Computed values

reactant complex of the gas-phase protolysis MoCp2Cl2 + HCOOH → Mo(HCOO)Cp2Cl + HCl, singlet state | PW6B95-D3(BJ)//ωB97X-D3(BJ) (remark: not checked against measurements) | enthalpy at 298 K relative to the separated reactants: -52.1 kJ/mol
product complex of the gas-phase ligand exchange GeH4 + Al(N(CH3)2)3 → GeH3N(CH3)2 + AlH(N(CH3)2)2, singlet state | PW6B95-D3(BJ)//ωB97X-D3(BJ) (remark: not checked against measurements) | enthalpy at 298 K relative to the separated reactants: -24.7 kJ/mol
gas-phase Al(C₂H₅)F₂···Zn(C₂H₅)₂ adduct formed prior to ligand exchange to Al(C₂H₅)₂F and Zn(C₂H₅)F, singlet state | PW6B95-D3(BJ)//ωB97X-D3(BJ) (remark: not checked against measurements) | enthalpy at 298 K relative to the separated reactants: -75.2 kJ/mol
the reactant complex of the gas-phase ligand exchange Co(acac)2 + SiH2I2 → Co(acac)I + SiH2IOC(CH3)(CHC(CH3)(O)), quartet; acac: acetylacetonate | r2SCAN-D4//ωB97X-D3(BJ) (remark: not checked against measurements) | enthalpy at 298 K relative to the separated reactants: -22.6 kJ/mol
the reactant complex of the gas-phase insertion Al(CH3)2Cl + GeH2 → Al(GeH2CH3)(CH3)Cl, singlet | r2SCAN-D4//ωB97X-D3(BJ) (remark: not checked against measurements) | enthalpy at 298 K relative to the separated reactants: -127.4 kJ/mol
the reactant complex of the gas-phase insertion WOCl4 + GeH2 → WO(GeH2Cl)Cl3, singlet | PBE0-D3(BJ)//ωB97X-D3(BJ) (remark: not checked against measurements) | enthalpy at 298 K relative to the separated reactants: -107.1 kJ/mol
the product complex of the gas-phase abstraction Ti(N(CH3)2)2Cl2 + NH2 → Ti(CH3NCH2)(N(CH3)2)Cl2 + NH3, doublet | PBE0-D3(BJ)//ωB97X-D3(BJ) (remark: not checked against measurements) | enthalpy at 298 K relative to the separated reactants: -151.9 kJ/mol
pre-reactive complex for the protonolysis reaction MoCl₄ + H₂O₂ → Mo(OOH)Cl₃ + HCl in the gas phase, 2S+1 = 3 | PW6B95-D3(BJ)//ωB97X-D3(BJ) (remark: not checked against measurements) | enthalpy at 298 K relative to the separated reactants: -54.0 kJ/mol